First-principles data

Crystal; Symmetry; Case; Method; Remark; Result; lab value
NbFePb2O6; Fm-3m, cubic; +0.8% uniaxial strain along [110]; PBEsol; not the ground state; "spin polarisation near the Fermi level 7.39 %; largest spin moment on one atom 3.893 μB; energy relative to the unstrained cell 0.308 meV/atom; uniaxial stress, positive in tension 1.224 GPa"; unstrained PbFe0.5Nb0.5O3 (alloy, rhombohedral perovskite, R3): ordered moment 2.55 μB (polycrystal, for Fe, 4.2 K, neutron diffraction)
GdHO2; P21/m; -; PBEsol+SOC; -; "largest spin moment on one atom 6.743 μB; largest orbital moment on one atom, in size 0.014 μB"; -
RhCs3F6; C2/m, monoclinic; +1% uniaxial strain along [010]; mBJ; -; calculated smallest direct gap 3.891 eV; -
CaPAsO6; P312; -; HSE12; -; calculated band gap 7.06 eV; -